Calculated properties

* free-standing HfO₂ slab (parent phase: tetragonal P42/nmc, orientation: (100), cation layers: 8), Miller indices referred to a 3.6 × 3.6 × 5.2 Å cell, under -1.5% biaxial strain, clean surfaces: LDA on r2SCAN+rVV10 geometries (remark: not checked against measurements) energy of the equally strained parent crystal relative to the unstrained bulk monoclinic (P21/c) phase 109.0 meV per cation
* a free-standing (011) film of 8 cation layers cut from polar orthorhombic (Pca21) Hf0.5Zr0.5O2, polar axis c, Hf and Zr in alternate planes, at +3% biaxial strain, bare, faces named by its polarization as cut: r2SCAN on r2SCAN+rVV10 geometries (remark: not checked against measurements) energy of the equally strained parent crystal relative to the unstrained bulk monoclinic (P21/c) phase 106.9 meV per cation